PBEsol on HSE06 geometries gives the model's 80 Ga atoms bonded to four N in the GaN in a stack of pseudomorphic Al0.25Ga0.75N/GaN(0001) (remark: atoms' shifts narrowly missed their lab check; one small model of the interface; the alloy is an ordered stand-in) an average Ga 2p binding-energy shift in the initial-state approximation, referenced to the mean of the gallium atoms inside the GaN of 0.00 eV, a min. initial-state Ga 2p CLS (vs. GaN interior average) of -0.05 eV and a maximum initial-state chemical shift of the Ga 2p binding energy from its average inside the GaN of 0.05 eV.
PBEsol on HSE06 geometries predicts that the model's 40 Ga atoms bonded to four P in the GaP in a stack of GaP biaxially strained to match the underlying Si(001) substrate (remark: atoms' shifts narrowly missed their lab check; one small model of the interface) has an average Ga 2p binding-energy shift in the initial-state approximation, referenced to the mean of the gallium atoms inside the GaP of 0.00 eV, a min. initial-state Ga 2p CLS (vs. GaP interior average) of -0.03 eV and a maximum initial-state chemical shift of the Ga 2p binding energy from its average inside the GaP of 0.03 eV.
PBEsol on HSE06 geometries gives the model's 2 Ga atoms bonded to five O in the amorphous In3GaZn2O8 in a stack of a-Al2O3 on a-In3GaZn2O8 (remark: atoms' shifts narrowly missed their lab check; one small model of the interface) a site-averaged Ga 2p XPS binding energy shift from the mean peak position inside the amorphous In3GaZn2O8 (initial-state approximation) of 0.06 eV, a minimum Ga 2p binding energy shift without final-state screening, measured from the average line inside the amorphous In3GaZn2O8 of -0.12 eV and a maximum Ga 2p binding-energy shift in the initial-state approximation, referenced to the mean in the amorphous In3GaZn2O8 interior of 0.24 eV.